{"formula": "gaseous SeMe(NEt2)", "case": "name: (diethylamido)(methyl)selenium", "xc": "ωB97M-V//ωB97X-D3(BJ)", "contribution of selenium 4p atomic orbitals to the molecular orbital holding the excess electron in the dissociated anion [%]": 90, "contribution of hydrogen 1s atomic orbitals to the molecular orbital holding the excess electron in the dissociated anion [%]": 4, "excess-electron orbital RMS radius, dissociated anion [Å]": 1.8}